Calculations on a (11-20)-oriented ZrBaO2 surface (R3m) (3.7 Å film) with PBE yield an electron work function of 2.24 eV.

With revPBE, we obtain for a (0 0 1)-oriented AuPd2 surface (Cmcm) (7.9 Å film) a calculated band-gap energy of 0.00 eV.